Calculated properties

| formula | symmetry | system | theory | remark | result |
|---|---|---|---|---|---|
| orthorhombic CaSi | Cmcm | interstitial C (C_i) | LAK + defect scattering theory | not checked against measurements | Tr(Δρ0)/(3c) (c → 0) 74.2 μΩ cm per at.% |
| amorphous In-Zn oxide (In:Zn = 1:1) | - | In atom (with a share of the trapped electrons; neighbours O at 2.07, 2.22, 2.23 and 2.27 Å; nearest metal Zn at 2.80 Å; 3.29 Å from the defect) at interstitial H (charge -1; as a hydroxyl; nearest metals In at 2.6 Å, In at 2.7 Å, In at 2.7 Å, Zn at 2.9 Å and Zn at 3.1 Å) | HSE06 ΔSCF on r²SCAN geometries | not checked against measurements; a learned potential made the glass; metals trap two of the electrons, and in HSE06 such forms are almost never as stable as charge +1; includes a lasting rearrangement of the glass; without the cell's charged background, about 0.2 eV higher per unit of positive charge | In 3d XPS binding energy shift vs. the mean over In atoms in the defect-free film -0.10 eV |